Within DD-RSH-CAM, B on Ge's site in Ge4SeS3 in P-1 (an ordered alloy, on the 2i site with 2 S + 1 Se neighbours at a mean 2.47 Å) (remark: a lower state may be missing; this method missed its lab check) is found to have a trap level Et − Ev (−/+) of 1.08 eV and a trap depth Ec − Et (−/+) of 0.49 eV.
Within r2SCAN, the complex formed by Si-site C and the O vacancy in α-quartz silicon dioxide (spin magnetic moments of 1 and 0 μB in charge states -1 and -2, respectively) (remark: it has rearranged away from the named sites; one charge would lose its carrier to a band; this method missed its lab check) is found to have a trap level Et − Ev (2−/−) of 6.66 eV and a trap depth Ec − Et (2−/−) of -0.05 eV.
interstitial Cl inside the layer in free-standing monolayer ZrNCl (β) was studied in r2SCAN+rVV10 (remark: the same atoms are lower as another defect; its charges may be different centres; such values missed their lab check), where its trap level Et − Ev (+/2+) equals -0.33 eV, its trap depth Ec − Et (+/2+) equals 2.52 eV, its vacuum-aligned ε(+2/+1) equals -7.27 eV, its trap level Et − Ev (0/+) equals 1.27 eV, its trap depth Ec − Et (0/+) equals 0.92 eV and its vacuum-aligned ε(+1/0) equals -5.68 eV.
The complex formed by Zr-site Al and Zr-site Ge in monoclinic zirconium oxide in #14 (ground-state configuration in each charge state) was studied in HSE06 (remark: its two charges lie on unlike sites or axes; not checked against measurements), where its trap level Et − Ev (3−/−) equals 3.92 eV, its linear pressure coefficient of ε(-1/-3) − E_VBM equals 36 meV/GPa and its shift per unit pressure of the (-1/-3) trap depth measured from the conduction band edge, EC − ET equals -39 meV/GPa.
Within r2SCAN with HSE06 band edges, C on O's site in cubic SrTiO3 in Pm-3m (remark: a charge may not be stable; an unsure finite-size correction; the host's gap is unsure) is found to have a trap level Et − Ev (4+/6+) of 2.42 eV and a trap depth Ec − Et (4+/6+) of 0.91 eV.
Within G0W0@r2SCAN + r2SCAN relaxation energies, interstitial Ni in ceria (CeO2) in Fm-3m (remark: a lower state may be missing; a charge may not be stable; less sure for a partly filled d or f shell; r2SCAN misplaces the host's 4f levels; the host's gap may be too narrow; a doubtful quasiparticle; not converged with the cell's size; not checked against measurements) is found to have a trap level Et − Ev (0/+) of 3.06 eV.
Within DD-r2SCAN, the complex formed by substitutional Zn and an interstitial Co atom in c-elemental silicon (spin magnetic moments of 1 and 2 μB in charge states 0 and -1, respectively) (remark: the spin is unsure) is found to have a trap level Et − Ev (−/0) of 0.37 eV and a trap depth Ec − Et (−/0) of 0.78 eV.
Within r2SCAN+rVV10, an extra Ni atom on the surface of free-standing puckered monolayer GeS (remark: the same atoms are lower as another defect; such values missed their lab check) is found to have a trap level Et − Ev (0/+) of 0.16 eV, a trap depth Ec − Et (0/+) of 1.82 eV, a vacuum-aligned ε(+1/0) of -5.17 eV, a trap level Et − Ev (−/0) of 1.49 eV, a trap depth Ec − Et (−/0) of 0.49 eV and a vacuum-aligned ε(0/-1) of -3.84 eV.
Within r2SCAN, an interstitial H atom in hexagonal boron nitride (spin magnetic moments of 1 and 0 μB in charge states 0 and -1, respectively) (remark: one charge is never the lowest (negative U); this method missed its lab check) is found to have a trap level Et − Ev (−/0) of 2.02 eV and a trap depth Ec − Et (−/0) of 2.77 eV.
Within HSE06, the complex formed by Mg-site Na and Mg-site Ti in B1 magnesia (ground-state configuration in each charge state) (remark: not checked against measurements) is found to have a trap level Et − Ev (−/0) of 5.38 eV, a linear pressure coefficient of ε(0/-1) − E_VBM of 20 meV/GPa and a shift per unit pressure of the (0/-1) trap depth measured from the conduction band edge, EC − ET of 45 meV/GPa.
Interstitial H in rutile TiO2 in P42/mnm (net spin 0 μB at charge +1 and 1 μB at charge 0) was studied in HSE06 (remark: depends on the cell's size), where its trap level Et − Ev (0/+) equals 3.18 eV and its trap depth Ec − Et (0/+) equals 0.24 eV.
Within G0W0@r2SCAN + r2SCAN relaxation energies, an interstitial B atom in ordered ZnSe0.25S0.75 in #215 (ordered phase of the alloy) (remark: a lower state may be missing; an unsure finite-size correction; the host's gap may be too narrow; not converged with the cell's size; not checked against measurements) is found to have a trap level Et − Ev (+/3+) of 1.17 eV.
The complex formed by O-site N and the Zn vacancy in indium gallium zinc oxide (InGaZnO4) in #10 (cations ordered, O site, first shell of 2 Ga + 2 Zn with mean distance 2.03 Å, m_tot = 0 μB at q = -1 and 1 μB at q = -2, metastable (not lowest-energy) state at q = -1) was studied in r2SCAN (remark: one charge is never the lowest (negative U); a lower electronic state was found; this method missed its lab check), where its trap level Et − Ev (2−/−) equals 0.16 eV and its trap depth Ec − Et (2−/−) equals 1.63 eV.
Within DD-RSH-CAM, Al-site Na in ordered Ga0.25Al0.75P in #215 (ordered phase of the alloy) (remark: a charge may not be stable) is found to have a trap level Et − Ev (+/3+) of 0.01 eV, a trap depth Ec − Et (+/3+) of 2.45 eV, a trap level Et − Ev (0/+) of 0.48 eV, a trap depth Ec − Et (0/+) of 1.98 eV, a trap level Et − Ev (−/0) of 0.69 eV and a trap depth Ec − Et (−/0) of 1.77 eV.
Within HSE06, As on O's site in rhombohedral BaTiO3 in R3m (remark: an unsure finite-size correction; the host's gap is unsure; not checked against measurements) is found to have a trap level Et − Ev (5+/7+) of 1.47 eV and a trap depth Ec − Et (5+/7+) of 2.69 eV.
Within r2SCAN+rVV10 with HSE06 band edges, Zr on Mg's site in Mg3CdTe4 in P-43m (an ordered alloy) (remark: spin-orbit coupling matters here, and is left out; less sure for a partly filled d or f shell; the host's gap may be too narrow) is found to have a trap level Et − Ev (+/2+) of 1.18 eV, a trap depth Ec − Et (+/2+) of 1.58 eV, a trap level Et − Ev (0/+) of 1.96 eV and a trap depth Ec − Et (0/+) of 0.80 eV.
An interstitial N atom in ordered AlSb0.5As0.5 in #115 (ordered phase of the alloy) was studied in HSE06 (remark: a lower state may be missing; spin-orbit coupling matters here, and is left out; this method missed its lab check), where its trap level Et − Ev (0/+) equals 0.35 eV, its trap depth Ec − Et (0/+) equals 0.99 eV, its trap level Et − Ev (2−/0) equals 0.97 eV, its trap depth Ec − Et (2−/0) equals 0.37 eV, its trap level Et − Ev (3−/2−) equals 0.99 eV and its trap depth Ec − Et (3−/2−) equals 0.35 eV.
Within DD-RSH-CAM, Al-site Pd in magnesium aluminum oxide spinel (remark: less sure for a partly filled d or f shell; the host's gap may be too wide) is found to have a trap level Et − Ev (0/+) of 4.00 eV, a trap depth Ec − Et (0/+) of 5.23 eV, a trap level Et − Ev (−/0) of 4.62 eV, a trap depth Ec − Et (−/0) of 4.61 eV, a trap level Et − Ev (2−/−) of 7.10 eV and a trap depth Ec − Et (2−/−) of 2.13 eV.
Si-site Er in zircon-type hafnium orthosilicate was studied in HSE06 (remark: the host's gap may be too narrow; not checked against measurements; 4f levels left out), where its trap level Et − Ev (−/0) equals 1.64 eV and its trap depth Ec − Et (−/0) equals 5.61 eV.
Re on In's site in zinc-blende InP in F-43m (in its lowest form at each charge) was studied in HSE06, where its trap level Et − Ev (0/+) equals 0.55 eV, its linear pressure coefficient of ε(+1/0) − E_VBM equals -19 meV/GPa and its shift per unit pressure of the (+1/0) trap depth measured from the conduction band edge, EC − ET equals 108 meV/GPa.
The complex formed by Cu-site Zn and the O vacancy in dicopper oxide (Cu2O) in #224 (ground-state configuration in each charge state) was studied in HSE06 (remark: not checked against measurements), where its trap level Et − Ev (0/+) equals 1.38 eV, its linear pressure coefficient of ε(+1/0) − E_VBM equals 13 meV/GPa and its shift per unit pressure of the (+1/0) trap depth measured from the conduction band edge, EC − ET equals 11 meV/GPa.
Within HSE06, Sc on Sn's site in rutile SnO2 in P42/mnm (net spin 2 μB at charge +1 and 1 μB at charge 0) is found to have a trap level Et − Ev (0/+) of 0.32 eV and a trap depth Ec − Et (0/+) of 2.54 eV.
The complex formed by the vacancy and an interstitial H atom in cubic diamond (carbon) (spin magnetic moments of 2 and 1 μB in charge states -1 and -2, respectively) was studied in DD-r2SCAN, where its trap level Et − Ev (2−/−) equals 4.61 eV and its trap depth Ec − Et (2−/−) equals 0.97 eV.
Within r2SCAN with HSE06 band edges, an interstitial Pd atom in ordered In0.5Al0.5P in #115 (remark: a lower state may be missing; less sure for a partly filled d or f shell) is found to have a trap level Et − Ev (0/+) of 0.22 eV and a trap depth Ec − Et (0/+) of 2.05 eV.
Within r2SCAN with HSE06 band edges, N-site B in ordered Sc0.125Al0.875N in #8 (ordered-alloy cell, site 2a, Al coordination number 4, mean interatomic distance to these Al atoms 1.94 Å) (remark: an unsure finite-size correction; the host's gap may be too narrow) is found to have a trap level Et − Ev (5+/6+) of 0.72 eV, a trap depth Ec − Et (5+/6+) of 4.62 eV, a trap level Et − Ev (4+/5+) of 1.14 eV and a trap depth Ec − Et (4+/5+) of 4.21 eV.
an Pt atom dissolved interstitially in amorphous InGaZnO4 (ensemble mean over amorphous models, lowest-energy site in each) was studied in DD-PBE0 on r2SCAN geometries (remark: not checked against measurements; a learned potential made the glass), where its trap level Et − Ev (2+/4+) equals 1.30 eV.
Within r2SCAN+rVV10, an intralayer Fe interstitial in free-standing monolayer InSe (remark: the carrier is lower when delocalised; the same atoms are lower as another defect; its charges may be different centres; such values missed their lab check) is found to have a trap level Et − Ev (−/0) of 2.66 eV, a trap depth Ec − Et (−/0) of -0.58 eV and a vacuum-aligned ε(0/-1) of -3.61 eV.
Si-site Rh in silicon carbodiimide nitride (Si2CN4) in #41 was studied in r2SCAN with HSE06 band edges (remark: less sure for a partly filled d or f shell; the host's gap may be too narrow), where its trap level Et − Ev (0/+) equals 1.14 eV, its trap depth Ec − Et (0/+) equals 4.63 eV, its trap level Et − Ev (−/0) equals 2.30 eV, its trap depth Ec − Et (−/0) equals 3.47 eV, its trap level Et − Ev (2−/−) equals 3.92 eV and its trap depth Ec − Et (2−/−) equals 1.85 eV.
Within r2SCAN, an Ti atom dissolved interstitially in amorphous HfAl2O5 (ensemble mean over amorphous models, lowest-energy site in each) (remark: not checked against measurements; a learned potential made the glass) is found to have a trap level Et − Ev (3+/4+) of 2.66 eV.
Nb on Al's site in In3AlAs4 in P-43m (an ordered alloy) was studied in r2SCAN+rVV10 with HSE06 band edges (remark: spin-orbit coupling matters here, and is left out; less sure for a partly filled d or f shell), where its trap level Et − Ev (0/+) equals 0.57 eV and its trap depth Ec − Et (0/+) equals 0.47 eV.
Within r2SCAN+rVV10 with HSE06 band edges, As-site Au in alpha-arsenic(III) selenide (Wyckoff position 4e, coordinated by 3 Se at 2.43 Å on average) (remark: spin-orbit coupling matters here, and is left out; less sure for a partly filled d or f shell) is found to have a trap level Et − Ev (2−/−) of 1.41 eV and a trap depth Ec − Et (2−/−) of 0.59 eV.
Within r2SCAN with HSE06 band edges, Al-site Pd in ordered Ga0.125Al0.875N in #8 (ordered-alloy cell, site 2a, N coordination number 4, mean interatomic distance to these N atoms 1.90 Å) (remark: less sure for a partly filled d or f shell; the host's gap may be too narrow) is found to have a trap level Et − Ev (+/2+) of 0.44 eV, a trap depth Ec − Et (+/2+) of 4.79 eV, a trap level Et − Ev (0/+) of 1.29 eV, a trap depth Ec − Et (0/+) of 3.94 eV, a trap level Et − Ev (−/0) of 2.69 eV and a trap depth Ec − Et (−/0) of 2.54 eV.